Calculated properties

Calculations on a vertical WS2/PtSe2 heterostructure of monolayers with HSE06 with r2SCAN's spin-orbit shift yield a calculated band gap of PtSe2 of 1.74 eV and a calculated band gap of WS2 of 2.04 eV. Calculations on BiOBr on PtO2 with HSE06 with r2SCAN's spin-orbit shift yield a calculated band gap of PtO2 of 3.43 eV and a calculated band gap of BiOBr of 3.08 eV. Calculations on a vertical PtSSe/MoTeSe heterostructure of monolayers with HSE06 with r2SCAN's spin-orbit shift yield a calculated band gap of MoTeSe of 1.59 eV and a calculated band gap of PtSSe of 2.11 eV. Calculations on WSSe on PtSTe with HSE06 with r2SCAN's spin-orbit shift yield a calculated band gap of PtSTe of 1.23 eV and a calculated band gap of WSSe of 1.90 eV. With HSE06 with r2SCAN's spin-orbit shift, we obtain for a vertical HfSSe/WSSe heterostructure of monolayers a calculated band gap of WSSe of 1.90 eV and a calculated band gap of HfSSe of 1.41 eV. With HSE06 with r2SCAN's spin-orbit shift, we obtain for a vertical MoS2/WSeS heterostructure of monolayers a calculated band gap of WSeS of 1.90 eV and a calculated band gap of MoS2 of 2.07 eV. With HSE06 with r2SCAN's spin-orbit shift, we obtain for a vertical HfSSe/PdS2 heterostructure of monolayers a calculated band gap of PdS2 of 2.21 eV and a calculated band gap of HfSSe of 1.41 eV. Calculations on a vertical PtSe2/MoSi2N4 heterostructure of monolayers with HSE06 with r2SCAN's spin-orbit shift yield a calculated band gap of MoSi2N4 of 2.40 eV and a calculated band gap of PtSe2 of 1.74 eV. With HSE06 with r2SCAN's spin-orbit shift, we obtain for a vertical ZrS2/SiH heterostructure of monolayers (remark: unreliable, as it has next to no gap) a calculated band gap of SiH of 2.91 eV and a calculated band gap of ZrS2 of 1.98 eV. With HSE06 with r2SCAN's spin-orbit shift, we obtain for HfNCl on SnS2 a calculated band gap of SnS2 of 2.46 eV and a calculated band gap of HfNCl of 3.37 eV. With HSE06 with r2SCAN's spin-orbit shift, we obtain for a vertical PtS2/MoSeS heterostructure of monolayers a calculated band gap of MoSeS of 1.94 eV and a calculated band gap of PtS2 of 2.62 eV. With HSE06 with r2SCAN's spin-orbit shift, we obtain for a vertical MoO3/WSi2N4 heterostructure of monolayers (remark: unreliable, as it has next to no gap) a calculated band gap of WSi2N4 of 2.73 eV and a calculated band gap of MoO3 of 3.04 eV. With HSE06 with r2SCAN's spin-orbit shift, we obtain for ZrSSe on PtSSe a calculated band gap of PtSSe of 2.11 eV and a calculated band gap of ZrSSe of 1.38 eV. Calculations on a vertical PtTeSe/HfSe2 heterostructure of monolayers with HSE06 with r2SCAN's spin-orbit shift yield a calculated band gap of HfSe2 of 1.13 eV and a calculated band gap of PtTeSe of 1.13 eV. With HSE06 with r2SCAN's spin-orbit shift, we obtain for a vertical PtSeS/PtS2 heterostructure of monolayers a calculated band gap of PtS2 of 2.62 eV and a calculated band gap of PtSeS of 2.11 eV. Calculations on a vertical PtO2/MoSi2N4 heterostructure of monolayers with HSE06 with r2SCAN's spin-orbit shift yield a calculated band gap of MoSi2N4 of 2.40 eV and a calculated band gap of PtO2 of 3.43 eV.